Simulation summary

| formula | space group | case | method | result |
|---|---|---|---|---|
| MoCo4Al5 | P4/mmm | -1.2% biaxial strain parallel to (001) | optPBE-vdW | theoretical E_gap 0.0 eV |
| germanium ditelluride | Pa-3 | - | r²SCAN | Voigt–Reuss–Hill shear modulus 9.11 GPa; VRH Young's modulus 25.25 GPa; elastic constant C11 50.58 GPa; elastic constant C12 30.11 GPa; elastic constant C44 8.43 GPa; Poisson's ratio (Voigt–Reuss–Hill average) 0.386 |